[DFT-HSE06] α-Al2O3 (R-3c, #167), Zn_{Al}–F_{O}, q = +1, S = 1/2, approximately C1 symmetry: spin population summed over all Al atoms = -0.02 electrons, spin population summed over all F atoms = 0.00 electrons, spin population summed over all O atoms = 1.00 electrons, spin population summed over all Zn atoms = 0.02 electrons